CdZnTe2 [R3m, No. 160], (11-20) facet, 9.0 Å slab by bond-order (force field) -> surface energy per unit area 0.6 J/m2
TaS2, As substituting for S in a sheet, under +1% of biaxial strain in its plane, 1 in 24 by WC (remark: doubtful) -> mean density of states in a window of roughly ±0.4 eV centred on EF 0.608 states/eV per atom
Ti4S2Te5Se, freestanding sheet by GGA-PBE -> computed E_gap 0.0 eV
PbSnSe2Te, neutral Se-on-Te antisite in a sheet, 35-atom cell, μi = μi(pure element) by GGA-PBE -> E_f -0.4 eV
Sc2BiO4Br [P4/mmm], (101) surface, 3.6 Å film by r²SCAN -> CBM depth below vacuum 3.3 eV
WMoSeTe3 [Pm, No. 6] by r²SCAN+rVV10 (remark: doubtful) -> orientationally averaged effective hole mass (harmonic average) 1.315 mₑ
ThCr2Si2-type BaCo2As2 [I4/mmm, No. 139] by LDA -> mean density of states in a window of roughly ±0.2 eV centred on EF 0.892 states/eV per atom, spin polarization P close to the Fermi level 15.88 %, max. atomic spin moment ms 0.373 Bohr magnetons
Sb4SeTe5 [C2/m] by PET-OMAD-S (machine-learned potential) -> volume 31 Å3/atom